First-principles data

Ba2Si3 (space group Cmcm, No. 63); HSE06; density of states within about 0.4 eV of the Fermi level: 0.382 states/eV per atom
Hf4AlC2Sb (space group P-6m2, No. 187); PBEsol; density of states within about 0.4 eV of the Fermi level: 0.372 states/eV per atom
Pd2ZnIn (space group P4/mmm), Cd substituting for In, 1 in 8; HISS; density of states within about 0.4 eV of the Fermi level: 0.292 states/eV per atom
1T-NbS2 (space group P-3m1); r²SCAN+D3(BJ); density of states within about 0.4 eV of the Fermi level: 0.512 states/eV per atom